{"formula": "In_i near the amorphous SiO2/amorphous InGaZnO4 interface, model 2", "case": "2.3 Å into the amorphous InGaZnO4 from interface 1, bonded to 4 O at charge +3", "xc": "TASK", "remark": "one site in one model; shallow levels aren't counted; includes a wider rearrangement of the stack; the defect moves or rebonds away from this site", "stable charge across the gap of amorphous InGaZnO4 [e]": 3}